First-principles data

[DFT (r2SCAN)] NbH (space group I4/mmm, No. 139), biaxial ε∥ = +1.5%, (001) plane: calculated energy gap = 0.00 eV
[PBE+U] Cs₄K₂Mn₂O₅ (space group C2/m, No. 12): a-axis lattice constant = 7.250 Å, lattice constant b = 12.51 Å, c lattice constant = 7.231 Å, lattice angle β of the conventional cell = 90.00 deg
[HSE06@PBE] B₅AlN₆ (space group R3, No. 146), ε = +2% along [0001], all other strain components zero: calculated energy gap = 6.61 eV
[SevenNet-l3i5+D3(BJ) (machine-learned potential)] NaInBr₄ (space group P3m1, No. 156), -1.5% uniaxial deformation along [112̄0]: strain energy Es = 0.425 meV/atom, uniaxial tensile stress (negative in compression) = -0.329 GPa
[DFT (PBEsol)] CoCuAl₂ (space group Cmme, No. 67), biaxial ε∥ = +1.5%, (001) plane: volume = 12.5 Å³ per atom
[hybrid DFT (HSE06)] TiGe₂O₆ (space group C2, No. 5): calculated energy gap = 5.82 eV
[hybrid DFT (HSE06)] half-Heusler TiPtSn (space group F-43m): calculated lowest direct bandgap = 2.230 eV
[hybrid DFT (HSE06)] AlSb (space group Cmcm, No. 63): calculated energy gap = 0.00 eV [experiment: AlSb (phase not stated): band gap = 1.6 eV (indirect, conduction minimum near X)]
[DFT (PBEsol)] Zr2Ti3N5 (space group R-3m), at 1.5 GPa: relative volume variation = -0.531 %
[DFT (PBEsol)] Y₂CdS₄ thiospinel, biaxial ε∥ = +0.5%, (001) plane: volume = 24.7 Å³ per atom
[SevenNet-l3i5 (machine-learned potential)] hcp Li, biaxial ε∥ = +3.6%, (112̄0) plane: strain energy Es = 2.399 meV/atom, mean in-plane stress σ∥ (positive = tensile) = 0.718 GPa
[hybrid DFT (HSE06)] Mn₃SSe₂ (space group C2/m, No. 12), biaxial ε∥ = +4.5%, (010) plane: magnetic moment = 0.00 Bohr magnetons per atom
[PET-OMat-S (machine-learned potential)] K₅NaSe₃ (space group P6̄2m, No. 189): volume = 37.8 Å³ per atom
[PBEsol+D3] AlBN₂ (space group P3̄m1, No. 164), P = 3 GPa: harmonic average of the effective mass of holes over crystal directions = 2.430 mₑ
[DFT (PBE)] Ag3Bi2PS6 (space group P-3m1): volume = 20.9 Å³ per atom
[SevenNet-0 (machine-learned potential)] KBa4Sb3O (space group I4/mcm): C44 = 11.08 GPa, Poisson's ratio (Hill) = 0.292, longitudinal acoustic velocity (polycrystalline average) = 2.560 km s⁻¹, speed of sound (shear waves, polycrystal) = 1.389 km s⁻¹, Debye temperature from elastic constants = 138.1 K